According to DFT-r2SCAN, TmYO₃ (thulium yttrium oxide) in C2 has a density of 7.03 g/cm^3 and a formation energy with respect to competing phases of 3 meV per atom.
According to Meep, on r2SCAN+rVV10, intermetallic Ti₂NbZn in Fm-3m has a dense-line contrast of the mask of 93.6 % and a mask ΔBF between two pitches of 11.3 nm.